Computed values

vdW-DF2 predicts that SiMe3(NMe2) adsorbed on bare cubic TaN(100), distorted (coverage 0.65 per nm², intact) (remark: the thin slab distorts; the surface is metastable, as it has a lower form; at best metastable, as a reacted form is lower in r2SCAN+rVV10) has a shortest bond from adsorbate N to surface Ta of 2.70 Å.